First-principles data

At the PBEsol on HSE06 geometries level, silicon substituting for hafnium paired with yttrium substituting for hafnium in baddeleyite-type hafnium(IV) oxide (charge 0, spin 1/2, about C1 symmetry, nucleus: O with 3 Hf at 2.12 to 2.16 Å and 1 O at 2.13 Å, with the most spin) (remark: a lower, rearranged state exists) shows a ¹⁷O isotropic hyperfine coupling constant of -51.8 MHz, an electron–nuclear dipolar coupling constant T for ¹⁷O (A∥ = A_iso + 2T) of -71.7 MHz, an eQV_zz/h at the ¹⁷O nucleus of -5.91 MHz and a Voronoi spin population of the atom of 0.450 electrons. According to DD-PBE0 on HSE06 geometries, nitrogen substituting for oxygen paired with hydrogen in an interstitial position in quartz-type germanium(IV) oxide (charge +1, spin 1/2, about C1 symmetry, nucleus: O with 2 Ge at 1.74 to 1.75 Å, 3.27 Å from the atom with the most spin) has a ¹⁷O isotropic hyperfine coupling constant of -3.33 MHz, an electron–nuclear dipolar coupling constant T for ¹⁷O (A∥ = A_iso + 2T) of -1.32 MHz, an eQV_zz/h at the ¹⁷O nucleus of -7.34 MHz and a Voronoi spin population of the atom of 0.007 electrons. According to PBEsol on HSE06 geometries, calcium substituting for gallium paired with iron substituting for gallium in beta-gallium sesquioxide [C2/m, #12] (charge +1, spin 3/2, on the Ga site with 6 O at a mean 2.00 Å and the Ga site with 6 O at a mean 2.00 Å, about C1 symmetry, nucleus: O with 1 Fe at 1.74 Å, 1 Ga at 1.92 Å and 1 Ca at 2.28 Å, 1.74 Å from the atom with the most spin) (remark: the ground state is unsure) has a ¹⁷O isotropic hyperfine coupling constant of -6.99 MHz, an electron–nuclear dipolar coupling constant T for ¹⁷O (A∥ = A_iso + 2T) of 8.99 MHz, an eQV_zz/h at the ¹⁷O nucleus of -5.36 MHz and a Voronoi spin population of the atom of 0.299 electrons. According to DD-PBE0 on HSE06 geometries, aluminum substituting for zirconium paired with tantalum substituting for zirconium in monoclinic zirconium(IV) oxide (charge -1, spin 1/2, about C1 symmetry, nucleus: O with 3 Zr at 2.14 to 2.26 Å and 1 Ta at 2.21 Å, 2.21 Å from the atom with the most spin) has a ¹⁷O isotropic hyperfine coupling constant of 3.06 MHz, an electron–nuclear dipolar coupling constant T for ¹⁷O (A∥ = A_iso + 2T) of -2.25 MHz, an eQV_zz/h at the ¹⁷O nucleus of -1.51 MHz and a Voronoi spin population of the atom of 0.035 electrons. At the DD-PBE0 on HSE06 geometries level, Ga on Hf's site next to Y on Hf's site in HfZrO4 [Pc] (polar orthorhombic phase, Hf and Zr in alternate (001) planes, charge -1, spin 1/2, about C1 symmetry, nucleus: O with 2 Hf at 2.05 to 2.14 Å and 1 Zr at 2.16 Å, 4.98 Å from the atom with the most spin) (remark: a lower, rearranged state exists) shows a ¹⁷O isotropic hyperfine coupling constant of -3.33 MHz, an electron–nuclear dipolar coupling constant T for ¹⁷O (A∥ = A_iso + 2T) of -3.70 MHz, an eQV_zz/h at the ¹⁷O nucleus of 1.22 MHz and a Voronoi spin population of the atom of 0.021 electrons. According to DD-PBE0 on HSE06 geometries, C on O's site next to Ga on Al's site in α-Al2O3 [R-3c] (charge +3, spin 1/2, about C1 symmetry, nucleus: O with 3 Al at 1.82 to 1.96 Å and 1 Ga at 1.91 Å, 2.69 Å from the atom with the most spin) has a ¹⁷O isotropic hyperfine coupling constant of -13.0 MHz, an electron–nuclear dipolar coupling constant T for ¹⁷O (A∥ = A_iso + 2T) of -6.28 MHz, an eQV_zz/h at the ¹⁷O nucleus of 2.66 MHz and a Voronoi spin population of the atom of 0.034 electrons. According to r2SCAN on HSE06 geometries, carbon substituting for oxygen in rutile tin(IV) oxide [P42/mnm, #136] (charge +3, spin 1/2, about C1 symmetry, nucleus: O with 1 C at 1.38 Å and 2 Sn at 2.25 to 2.29 Å, 1.38 Å from the atom with the most spin) (remark: this charge is never the stable one; a lower, rearranged state exists; in a test radical the isotropic part was over 25% off the all-electron value) has a ¹⁷O isotropic hyperfine coupling constant of -9.83 MHz and an electron–nuclear dipolar coupling constant T for ¹⁷O (A∥ = A_iso + 2T) of -7.56 MHz. According to r2SCAN on HSE06 geometries, S on O's site next to a vacancy of Si in α-quartz SiO2 [P3221] (charge -1, spin 1/2, about C1 symmetry, nucleus: O with 1 S at 1.63 Å and 1 Si at 1.65 Å, 1.63 Å from the atom with the most spin) (remark: this charge is never the stable one; in a test radical the isotropic part was over 25% off the all-electron value) has a ¹⁷O isotropic hyperfine coupling constant of -10.2 MHz and an electron–nuclear dipolar coupling constant T for ¹⁷O (A∥ = A_iso + 2T) of -13.9 MHz. According to HSE06 hybrid DFT, chromium substituting for titanium in rutile titanium(IV) oxide (charge 0, spin 1, about C2 symmetry, nucleus: O with 1 Cr at 1.76 Å and 2 Ti at 2.09 Å, 1.76 Å from the atom with the most spin) has a ¹⁷O isotropic hyperfine coupling constant of 9.20 MHz, an electron–nuclear dipolar coupling constant T for ¹⁷O (A∥ = A_iso + 2T) of 10.2 MHz, an eQV_zz/h at the ¹⁷O nucleus of 2.68 MHz, an asymmetry of the EFG tensor of 0.51, a Voronoi spin population of the atom of -0.102 electrons and a N_s↑ − N_s↓ in the atom's PAW sphere of -0.003 electrons. According to HSE06 hybrid DFT, F on O's site next to La on Zr's site in ZrSiO4 [I41/amd] (charge +1, spin 1/2, about C1 symmetry, nucleus: O with 1 Si at 1.65 Å and 1 Zr at 2.11 Å, with the most spin) (remark: the defect's images may have set the spin's place) has a ¹⁷O isotropic hyperfine coupling constant of -58.4 MHz, an electron–nuclear dipolar coupling constant T for ¹⁷O (A∥ = A_iso + 2T) of -89.8 MHz, an eQV_zz/h at the ¹⁷O nucleus of -9.11 MHz, an asymmetry of the EFG tensor of 0.79, a Voronoi spin population of the atom of 0.550 electrons and a N_s↑ − N_s↓ in the atom's PAW sphere of 0.011 electrons. At the r2SCAN on HSE06 geometries level, sodium substituting for magnesium paired with hydrogen in an interstitial position in rock salt magnesium monoxide (charge -1, spin 1/2, about C3v symmetry, nucleus: O with 1 H at 1.95 Å, 5 Mg at 1.98 to 2.17 Å and 1 Na at 2.30 Å, 1.95 Å from the atom with the most spin, mean of 3 alike) (remark: this charge is never the stable one; in a test radical the isotropic part was over 25% off the all-electron value) shows a ¹⁷O isotropic hyperfine coupling constant of -84.7 MHz and an electron–nuclear dipolar coupling constant T for ¹⁷O (A∥ = A_iso + 2T) of -18.8 MHz. At the HSE06 hybrid DFT level, cobalt substituting for titanium in tetragonal strontium titanium trioxide (charge -2, spin 3/2, about Ci symmetry, nucleus: O with 1 Ti at 1.81 Å, 1 Co at 2.05 Å and 4 Sr at 2.70 to 2.79 Å, 2.05 Å from the atom with the most spin, mean of 6 alike) (remark: some of the distortion may be the host's own) shows a ¹⁷O isotropic hyperfine coupling constant of -15.9 MHz, an electron–nuclear dipolar coupling constant T for ¹⁷O (A∥ = A_iso + 2T) of -2.10 MHz, an eQV_zz/h at the ¹⁷O nucleus of -0.66 MHz, an asymmetry of the EFG tensor of 0.36, a Voronoi spin population of the atom of 0.036 electrons and a N_s↑ − N_s↓ in the atom's PAW sphere of 0.005 electrons. At the DD-PBE0 on HSE06 geometries level, zirconium substituting for indium paired with fluorine in an interstitial position in bixbyite diindium trioxide [Ia-3, #206] (charge +1, spin 1/2, on the In site with 6 O at a mean 2.19 Å, about C1 symmetry, nucleus: O with 2 In at 2.13 to 2.33 Å, 1 Zr at 2.14 Å and 1 F at 2.23 Å, with the most spin) (remark: a lower, rearranged state exists) shows a ¹⁷O isotropic hyperfine coupling constant of -51.0 MHz, an electron–nuclear dipolar coupling constant T for ¹⁷O (A∥ = A_iso + 2T) of -126 MHz, an eQV_zz/h at the ¹⁷O nucleus of -12.8 MHz and a Voronoi spin population of the atom of 0.829 electrons. At the r2SCAN on HSE06 geometries level, beryllium substituting for gallium paired with oxygen substituting for arsenic in ZB gallium monoarsenide (charge -1, spin 1/2, about Cs symmetry, nucleus: O with 1 Be at 1.62 Å and 2 Ga at 2.02 Å, part of the defect, 3.08 Å from the atom with the most spin) (remark: this charge is never the stable one; in a test radical the isotropic part was over 25% off the all-electron value) shows a ¹⁷O isotropic hyperfine coupling constant of -105 MHz and an electron–nuclear dipolar coupling constant T for ¹⁷O (A∥ = A_iso + 2T) of -8.01 MHz.